PBEsol gives H-phase AlTi2N (remark: not checked against measurements) a product ρλ of resistivity and mean free path (constant mean free path, along a) of 14.3 ×10⁻¹⁶ Ω m², a product ρλ of resistivity and mean free path (constant mean free path, along c) of 13.9 ×10⁻¹⁶ Ω m² and a product ρλ of resistivity and mean free path (constant mean free path, averaged over directions) of 14.2 ×10⁻¹⁶ Ω m².

r²SCAN + spin-orbit coupling gives L12 Pb3La (space group Pm-3m, #221) (after r2SCAN structural relaxation) a product ρλ of resistivity and mean free path (constant mean free path) of 13.0 ×10⁻¹⁶ Ω m².